[DFT-r2SCAN] ordered In0.5Ga0.5N in No. 26: bulk elastic modulus = 165 GPa
[DFT-r2SCAN] Hf4CaN6 in No. 12: cell volume per atom = 13.0 Å³ per atom